cubic CdS [F4̄3m, #216], substitutional bismuth impurity at the sulfur site | r2SCAN meta-GGA (remark: this charge state isn't settled) | dNN(Bi–Cd) at q = +2 3.07 Å | off-center displacement of Bi (charge state +2) 0.04 Å